At the r²SCAN + Landauer transport level, N at the Σ5 twist boundary on the (001) plane of bcc Mo (interstitial solute, 2.01×10¹⁴ atoms/cm²) (remark: this method missed its lab check on pure metals' clean boundaries; may not be converged) shows a RA_doped − RA_clean of 0.22 fΩ m², an area-normalized resistance of 1.33 fΩ m², a mean electron reflectance of 62.3 % and a conductance per area from the Landauer formula of 0.4664 ×10¹⁵ S/m².
According to PBEsol + Landauer transport, N at the Σ9 (221)[1-10] symmetric tilt grain boundary in fcc Cu (interstitial, 2.61 solute atoms per nm²) (remark: the same calculation in r2SCAN missed its lab check on pure metals' clean boundaries) has a RA_doped − RA_clean of 0.36 fΩ m², an area-normalized resistance of 0.605 fΩ m², a mean electron reflectance of 40.9 % and a conductance per area from the Landauer formula of 0.6755 ×10¹⁵ S/m².
According to PBEsol + Landauer transport, Cu at the (10-13)[1-210] symmetric tilt grain boundary in hcp Ru (substituting for Ru, 4.5 solute atoms per nm²) (remark: the same calculation in r2SCAN missed its lab check on pure metals' clean boundaries; may not be converged) has a RA_doped − RA_clean of 0.172 fΩ m², an area-normalized resistance of 0.493 fΩ m², a mean electron reflectance of 46.3 % and a conductance per area from the Landauer formula of 0.9400 ×10¹⁵ S/m².
At the PBEsol + Landauer transport level, P substituting for Al at the Σ3 (112)[1-10] symmetric tilt grain boundary in CsCl-type RuAl (4.59 solute atoms per nm²) (remark: the same calculation in r2SCAN missed its lab check on pure metals' clean boundaries; the solute hardly binds there; the solute's site lies off the boundary plane; may not be converged) shows a RA_doped − RA_clean of 0.203 fΩ m², an area-normalized resistance of 0.825 fΩ m², a mean electron reflectance of 53.0 % and a conductance per area from the Landauer formula of 0.6426 ×10¹⁵ S/m².
According to PBEsol + Landauer transport, silicon at the Σ5 [001](210) symmetrical tilt grain boundary in fcc rhodium (replacing Rh, 1.24 solute atoms per nm²) (remark: the same calculation in r2SCAN missed its lab check on pure metals' clean boundaries; may not be converged) has a RA_doped − RA_clean of 0.083 fΩ m², an area-normalized resistance of 0.400 fΩ m², a mean electron reflectance of 48.4 % and a conductance per area from the Landauer formula of 1.209 ×10¹⁵ S/m².